Calculated properties

Compound & Symmetry & System & Functional & Remark & Result \\
\hline
Al & Fm$\bar{3}$m & pair of Ti atoms, each substituting for Al,, cell with 108 lattice sites, actual separation 2.86 Å, nominal site separation 2.82 Å, 4 mutual host neighbours & PBEsol on rescaled r²SCAN geometries & the same calculation in r2SCAN missed its lab check on indium's pairs in Cu and Ag; takes r2SCAN's k-mesh correction, which is too large for this functional & binding energy (positive if they attract) -0.173 eV \\
one Nb atom on free-standing graphene with a single C vacancy & - & - & rev-vdW-DF2 on r²SCAN+rVV10 geometries & the same calculation in r2SCAN+rVV10 missed its lab check & binding energy (at its deepest site, against the free atom, positive if bound) 8.48 eV; energy relative to the free atom (at the transition state for passing through) -4.41 eV; energy relative to an adatom on the pristine sheet (at its deepest site) -7.01 eV; energy relative to an adatom on the pristine sheet (at the transition state for passing through) -2.94 eV \\
Sr adatom on free-standing graphene with a 21.8° tilt grain boundary of pentagon-heptagon pairs & - & - & r²SCAN+rVV10 & this method missed its lab check & binding energy (at its deepest site, against the free atom, positive if bound) 2.10 eV; energy relative to the free atom (at the transition state for passing through) 9.71 eV; energy relative to bulk Sr (at its deepest site) -0.12 eV; energy relative to bulk Sr (at the transition state for passing through) 11.69 eV; energy relative to an adatom on the pristine sheet (at its deepest site) -0.84 eV; energy relative to an adatom on the pristine sheet (at the transition state for passing through) 10.97 eV \\
one Co atom on free-standing graphene with a six-atom hole (one ring) whose 6 rim atoms are replaced by N & - & - & r²SCAN+rVV10 & this method missed its lab check & binding energy (at its deepest site, against the free atom, positive if bound) 4.40 eV; energy relative to bulk Co (at its deepest site) 0.50 eV; energy relative to an adatom on the pristine sheet (at its deepest site) -3.57 eV \\
Ga adatom on a free-standing 1H-WSe$_2$ monolayer containing a single top-layer Se vacancy & - & - & RPBE on r²SCAN+rVV10 geometries & the same calculation in r2SCAN+rVV10 missed its lab check & binding energy (at its deepest site, against the free atom, positive if bound) 1.27 eV; energy relative to the free atom (at the transition state for passing through) 2.73 eV; energy relative to an adatom on the pristine sheet (at its deepest site) -1.08 eV; energy relative to an adatom on the pristine sheet (at the transition state for passing through) 2.92 eV \\
single W atom on freestanding pristine monolayer GaSe & - & - & rev-vdW-DF2 on r²SCAN+rVV10 geometries & the same calculation in r2SCAN+rVV10 missed its lab check & binding energy (at its deepest site, against the free atom, positive if bound) 4.67 eV \\
one Sb atom on free-standing pristine monolayer 1T-PtS2 & - & - & r²SCAN+rVV10 & this method missed its lab check; may not be converged & binding energy (at its deepest site, against the free atom, positive if bound) 0.94 eV; energy relative to the free atom (at the transition state for passing through) 2.07 eV; energy relative to bulk Sb (at its deepest site) 1.85 eV; energy relative to bulk Sb (at the transition state for passing through) 4.86 eV \\
single Sn atom on free-standing monolayer 1H-WSe$_2$ with a single W vacancy & - & - & rev-vdW-DF2 on r²SCAN+rVV10 geometries & the same calculation in r2SCAN+rVV10 missed its lab check & binding energy (at its deepest site, against the free atom, positive if bound) 4.29 eV; energy relative to the free atom (at the transition state for passing through) -2.41 eV; energy relative to an adatom on the pristine sheet (at its deepest site) -3.32 eV; energy relative to an adatom on the pristine sheet (at the transition state for passing through) -1.44 eV \\
Zr atom adsorbed on free-standing graphene containing a divacancy with 4 N-for-C substitutions around its edge & - & - & rev-vdW-DF2 on r²SCAN+rVV10 geometries & the same calculation in r2SCAN+rVV10 missed its lab check & binding energy (at its deepest site, against the free atom, positive if bound) 8.94 eV; energy relative to the free atom (at the transition state for passing through) -7.56 eV; energy relative to an adatom on the pristine sheet (at its deepest site) -6.79 eV; energy relative to an adatom on the pristine sheet (at the transition state for passing through) -5.41 eV \\
Cu & Fm$\bar{3}$m & interstitial-substitutional N-S pair (S on the Cu site), supercell with 108 lattice sites & PBEsol on rescaled r²SCAN geometries & not checked against measurements & binding energy (of the most stable configuration found, positive if they attract) 0.136 eV \\
single Mn atom on freestanding pristine monolayer InSe & - & - & rev-vdW-DF2 on r²SCAN+rVV10 geometries & the same calculation in r2SCAN+rVV10 missed its lab check & binding energy (at its deepest site, against the free atom, positive if bound) 1.56 eV \\
one Co atom on suspended single-layer h-BN with a 21.8° tilt GB made of 5-7 rings, N-N bonded & - & - & RPBE on r²SCAN+rVV10 geometries & the same calculation in r2SCAN+rVV10 missed its lab check & binding energy (at its deepest site, against the free atom, positive if bound) 1.50 eV; energy relative to an adatom on the pristine sheet (at its deepest site) -1.50 eV \\
Rh/1T-HfS$_2$ monolayer with one upper-face S monovacancy (one Rh atom, no substrate) & - & - & rev-vdW-DF2 on r²SCAN+rVV10 geometries & the same calculation in r2SCAN+rVV10 missed its lab check; may not be converged & binding energy (at its deepest site, against the free atom, positive if bound) 5.63 eV; energy relative to the free atom (at the transition state for passing through) -4.27 eV; energy relative to an adatom on the pristine sheet (at its deepest site) -0.99 eV; energy relative to an adatom on the pristine sheet (at the transition state for passing through) 0.37 eV \\
Rh & Fm$\bar{3}$m & substitutional-interstitial Al-O pair (Al on the Rh site), supercell of 108 sites, pair distance 3.22 Å, 2 shared host neighbours, O with 4 neighbouring Rh & RPBE on rescaled r²SCAN geometries & not checked against measurements; the interaction reaches far, so further shells and periodic images may matter & binding energy (positive if they attract) -0.047 eV \\
individual Cr atom on a free-standing 1H-MoS$_2$ monolayer in which O occupies one S site of the upper S plane & - & - & RPBE on r²SCAN+rVV10 geometries & the same calculation in r2SCAN+rVV10 missed its lab check & binding energy (at its deepest site, against the free atom, positive if bound) 0.93 eV; energy relative to an adatom on the pristine sheet (at its deepest site) -0.09 eV \\
single Pt adatom on a free-standing pristine 1T-ZrS$_2$ monolayer & - & - & rev-vdW-DF2 on r²SCAN+rVV10 geometries & the same calculation in r2SCAN+rVV10 missed its lab check & binding energy (at its deepest site, against the free atom, positive if bound) 4.96 eV \\
single Mg adatom on a free-standing pristine 1T-HfSe$_2$ monolayer & - & - & HSE06+rVV10 on r²SCAN+rVV10 geometries & the same calculation in r2SCAN+rVV10 missed its lab check; may not be converged & binding energy (at its deepest site, against the free atom, positive if bound) 1.08 eV; energy relative to the free atom (at the transition state for passing through) 2.05 eV \\
Ga/1T-SnS$_2$ monolayer with one upper-face S monovacancy (one Ga atom, no substrate) & - & - & rev-vdW-DF2 on r²SCAN+rVV10 geometries & the same calculation in r2SCAN+rVV10 missed its lab check & binding energy (at its deepest site, against the free atom, positive if bound) 3.23 eV; energy relative to the free atom (at the transition state for passing through) -1.26 eV; energy relative to an adatom on the pristine sheet (at its deepest site) -0.81 eV; energy relative to an adatom on the pristine sheet (at the transition state for passing through) 1.15 eV \\
Mo & Im-3m & Al-O pair (Al on Mo's site and interstitial O), 108-site supercell, 1.77 Å apart, sharing no host neighbours, O beside 5 Mo & r²SCAN & not checked against measurements; the interaction reaches far, so further shells and periodic images may matter & binding energy (positive if they attract) 1.092 eV \\
single Na atom on suspended pristine single-layer h-BN, 4% biaxial tension applied & - & - & RPBE on r²SCAN+rVV10 geometries & the same calculation in r2SCAN+rVV10 missed its lab check & binding energy (at its deepest site, against the free atom, positive if bound) -0.02 eV; energy relative to the free atom (at the transition state for passing through) 8.43 eV \\
isolated tantalum atom on a free-standing hexagonal BN monolayer with a single nitrogen vacancy & - & - & RPBE on r²SCAN+rVV10 geometries & the same calculation in r2SCAN+rVV10 missed its lab check; a lower state that displaces an atom of the sheet isn't counted & binding energy (at its deepest site, against the free atom, positive if bound) 4.28 eV; energy relative to an adatom on the pristine sheet (at its deepest site) -4.18 eV \\
lone Ni atom on unsupported monolayer 1H-MoS$_2$ with one S vacancy on the upper face, under 4% in-plane biaxial tension & - & - & rev-vdW-DF2 on r²SCAN+rVV10 geometries & the same calculation in r2SCAN+rVV10 missed its lab check & binding energy (at its deepest site, against the free atom, positive if bound) 4.63 eV; energy relative to the free atom (at the transition state for passing through) -2.09 eV; energy relative to an adatom on the pristine sheet (at its deepest site) -1.05 eV; energy relative to an adatom on the pristine sheet (at the transition state for passing through) 1.49 eV \\
single Sn atom on a freestanding h-BN sheet, one layer thick, with a divacancy & - & - & r²SCAN+rVV10 & this method missed its lab check & binding energy (at its deepest site, against the free atom, positive if bound) 6.85 eV; energy relative to the free atom (at the transition state for passing through) -5.57 eV; energy relative to bulk Sn (at its deepest site) -3.46 eV; energy relative to bulk Sn (at the transition state for passing through) -2.18 eV; energy relative to an adatom on the pristine sheet (at its deepest site) -6.29 eV; energy relative to an adatom on the pristine sheet (at the transition state for passing through) -5.02 eV \\
single Mn adatom on free-standing monolayer h-BN with one B monovacancy under 6% biaxial tensile strain & - & - & HSE06+rVV10 on r²SCAN+rVV10 geometries & the same calculation in r2SCAN+rVV10 missed its lab check & binding energy (at its deepest site, against the free atom, positive if bound) 8.21 eV; energy relative to the free atom (at the transition state for passing through) -8.22 eV \\
one zirconium atom on an unsupported 1H-MoS$_2$ monolayer with two neighbouring columns of sulfur removed & - & - & RPBE on r²SCAN+rVV10 geometries & the same calculation in r2SCAN+rVV10 missed its lab check; a lower state that displaces an atom of the sheet isn't counted & binding energy (at its deepest site, against the free atom, positive if bound) 6.07 eV; energy relative to an adatom on the pristine sheet (at its deepest site) -3.55 eV \\
Nb adatom on pristine freestanding monolayer h-BN & - & - & HSE06+rVV10 on r²SCAN+rVV10 geometries & the same calculation in r2SCAN+rVV10 missed its lab check & binding energy (at its deepest site, against the free atom, positive if bound) 0.92 eV; energy relative to the free atom (at the transition state for passing through) 4.28 eV \\
one Bi atom on free-standing graphene with a four-atom vacancy (one C plus its three nearest neighbours removed) whose 6 rim atoms each carry one H & - & - & RPBE on r²SCAN+rVV10 geometries & the same calculation in r2SCAN+rVV10 missed its lab check; may not be converged & binding energy (at its deepest site, against the free atom, positive if bound) 0.11 eV; energy relative to the free atom (at the transition state for passing through) 1.44 eV; energy relative to an adatom on the pristine sheet (at its deepest site) -0.23 eV; energy relative to an adatom on the pristine sheet (at the transition state for passing through) 1.32 eV \\
one Mn atom on free-standing monolayer 1H-WSe2 with a vacancy of one W and all its six Se neighbours & - & - & r²SCAN+rVV10 & this method missed its lab check; the empty opening is metastable & binding energy (at its deepest site, against the free atom, positive if bound) 5.20 eV; energy relative to bulk Mn (at its deepest site) -1.74 eV; energy relative to an adatom on the pristine sheet (at its deepest site) -4.69 eV \\
one Mg atom on suspended single-layer 1H-WSe$_2$ with two vertically aligned Se vacancies, one per face & - & - & r²SCAN+rVV10 & this method missed its lab check & binding energy (at its deepest site, against the free atom, positive if bound) 1.07 eV; energy relative to the free atom (at the transition state for passing through) 1.56 eV; energy relative to bulk Mg (at its deepest site) 0.75 eV; energy relative to bulk Mg (at the transition state for passing through) 3.38 eV; energy relative to an adatom on the pristine sheet (at its deepest site) -0.80 eV; energy relative to an adatom on the pristine sheet (at the transition state for passing through) 1.83 eV \\
single Ag adatom on a free-standing pristine 1T-ZrS$_2$ monolayer & - & - & HSE06+rVV10 on r²SCAN+rVV10 geometries & the same calculation in r2SCAN+rVV10 missed its lab check & binding energy (at its deepest site, against the free atom, positive if bound) 1.56 eV \\
one Ga atom on substrate-free monolayer 1H-MoS$_2$ with a Mo-centred vacancy complex that includes all six S neighbours, three from each face & - & - & RPBE on r²SCAN+rVV10 geometries & the same calculation in r2SCAN+rVV10 missed its lab check; the empty opening is metastable & binding energy (at its deepest site, against the free atom, positive if bound) 5.45 eV; energy relative to an adatom on the pristine sheet (at its deepest site) -4.69 eV \\
one bismuth atom on an unsupported 1H-MoS$_2$ monolayer with two neighbouring columns of sulfur removed & - & - & rev-vdW-DF2 on r²SCAN+rVV10 geometries & the same calculation in r2SCAN+rVV10 missed its lab check & binding energy (at its deepest site, against the free atom, positive if bound) 3.16 eV; energy relative to the free atom (at the transition state for passing through) 0.47 eV; energy relative to an adatom on the pristine sheet (at its deepest site) -2.76 eV; energy relative to an adatom on the pristine sheet (at the transition state for passing through) 0.88 eV \\